Calculated properties

With DD-PBE0, we obtain for interstitial O in amorphous In-Ga oxide (In:Ga = 1:5) (at a site where it rests at charge 0 as a peroxide ion, with O bonded to Ga at 1.94 Å, Ga at 1.95 Å, and O bonded to Ga at 1.94 Å) (remark: a learned potential made the glass; not checked against measurements, and a related check on crystals missed; a single hole may be bound too weakly; one site in one model) a (1-/0) charge transition level below the CBM of 1.23 eV and a (1-/0) charge transition level above the VBM of 2.75 eV.
Calculations on an iron interstitial in m-HfO2 (charge +1, spin 3/2, about Ci symmetry, nucleus: O with 1 Fe at 2.01 Å and 3 Hf at 2.09 to 2.18 Å, 2.01 Å from the atom with the most spin, mean of 2 alike) with PBEsol on HSE06 geometries yield a Fermi contact hyperfine coupling a_iso of ¹⁷O of -9.26 MHz, a uniaxial hyperfine constant b of the oxygen-17 nucleus (A∥ = a + 2b) of -2.01 MHz and a Voronoi spin population of the atom of 0.060 electrons.
With RPBE + harmonic transition-state theory on rescaled r2SCAN geometries and vibrations, we obtain for diffusion of interstitial nitrogen in OsAl [#221] (N2 atmosphere at 1 bar, treated as a dilute solid solution with no compound precipitation) (remark: not checked against measurements) a log₁₀[Φ/(atoms m⁻¹ s⁻¹)] at 100 °C of -23.2, a log₁₀[Φ/(atoms m⁻¹ s⁻¹)] at 400 °C of -4.6 and a log₁₀[Φ/(atoms m⁻¹ s⁻¹)] at 800 °C of 4.1.
Calculations on the removal of one surface atom as Ni(g) on initially clean Ni(111) after adsorption of 6.4 S atoms per nm² (in-plane supercell area: 0.62 nm2) with r2SCAN+rVV10 (remark: not checked against measurements; an upper bound; its electronic state is in doubt) yield a ΔE_removal at the most favorable site found, with any ligands drawn from the surface of 5.66 eV.
Calculations on (2,4-dimethylpentadienyl)(ethylcyclopentadienyl)ruthenium adsorbed on a full inhibitor layer of trimethoxy(propyl)silane (bound by Si(nPr)(OMe)3 → SiC6H15O3* + ½ H2; 1.9 per nm²) on clean Ru(0001) surface (surface cell area 1.57 nm², p = 10 Pa) with transition-state theory on rev-vdW-DF2//r2SCAN+rVV10 (remark: not checked against measurements; with estimated vibrations) yield a log10 of the equilibrium fractional coverage by the intact molecule at 250 °C, ignoring reactions of -9.8.
Calculations on fluorine incorporated on the phosphorus sublattice in zincblende AlP [#216] (uncharged defect, fluorine relaxed away from the ideal site, effectively an interstitial with an adjacent vacancy) with hybrid DFT (HSE06) yield a F–Al distance for the 2 nearest Al atoms among the neighbors of F and of its initial site of 1.87 Å, a longitudinal force constant between F and each of the 2 nearest Al atoms neighboring it or its starting site of 3.8 eV/Å², an interatomic distance between F and the 3rd through 4th nearest of the aluminum atoms neighboring it or its unrelaxed position of 3.10 Å and a F–Al stretching force constant for the 3rd to 4th nearest Al among the neighbors of F and of its initial site of 0.3 eV/Å².
Calculations on the removal of one surface atom as SiF(g) on 4H-SiC(0001), with one H on each top Si atom, after replacing 6.1 H per nm² by F (0.98 nm² cell) with RPBE//r2SCAN+rVV10 (remark: not checked against measurements; an upper bound; on the hexagonally stacked one of this polytype's two terraces) yield a ΔE_removal at the most favorable site found, with any ligands drawn from the surface of 8.44 eV.
With RPBE//rev-vdW-DF2, we obtain for the elementary step cyclo[C(CH2CH3)(SiI2)CHCHCHCH]* → C5H4Et* + SiI2* on the NiSi(111) surface terminated by both nickel and silicon (remark: not checked against measurements; the surface itself rearranges; a bond is so stretched that an adsorbate may be little more than its pieces) a reaction energy relative to isolated adsorbed species, without coadsorbate interactions of -0.81 eV.
Calculations on atomic Cl adsorbed on hydroxylated tetragonal SrTiO3(001), SrO-ended, with 3.3 OH that bridge two Sr and 3.3 lattice OH per nm² (adsorbate surface density 0.83 × 10¹⁸ m⁻²) with r2SCAN+rVV10 (remark: the real surface's reconstruction is left out; the surface is metastable, as it has a lower form; a bond of the surface opens) yield an adsorption-induced deformation energy of the surface of 0.84 eV, an interaction energy of adsorbate and substrate frozen in their adsorbed geometries of -2.70 eV, a non-local dispersion part of the adsorption energy of -0.13 eV, a change in zero-point energy upon adsorption of 0.02 eV and a maximum harmonic frequency of the adsorbate of 204 cm-1.
Calculations on manganese incorporated on the gallium sublattice in wurtzite GaN (charge +2, spin 1, about C3v symmetry, nucleus: Mn with 4 N at 1.81 Å, part of the defect and with the most spin) with PBEsol on HSE06 geometries (remark: not checked against measurements) yield a C_Q(⁵⁵Mn) of 3.46 MHz.
Calculations on the reaction Al-O + H2 → Al-H + H-O of one molecule with one Al-O bond in non-crystalline Al2O3 (before the molecule arrives at one representative 1.83 Å Al–O bond, attacked Al coordinated by 5 O, leaving O by 3 Al at 98° and 107° to that bond) with r2SCAN+rVV10 (remark: a learned potential made the glass) yield a Bader effective charge of the Al being attacked of 2.50 e and a net atomic charge of the leaving O from Bader analysis of -1.67 e.
Calculations on the (110) antiphase boundary in BN [#216] (translation state displaced in-plane from the ideal structure, recurring with a period of 30 Å) with DFT (r2SCAN) (remark: not checked against measurements) yield a calculated band gap of the unfaulted crystal of 4.996 eV.